Within r²SCAN, rhombohedral GaGeMn$_{2}$Ru$_{4}$ (R-3m, no. 166) is found to have a compression modulus of 231 GPa.

Within r²SCAN+rVV10, SnSe3 (P21/m) is found to have a compression modulus of 21 GPa.

tetragonal SiTi$_{2}$ (I4/mcm, no. 140) was studied in r²SCAN, where its compression modulus equals 149 GPa.

Within r²SCAN+rVV10, rhombohedral AgAs$_{3}$ (R-3m, no. 166) is found to have a compression modulus of 90 GPa.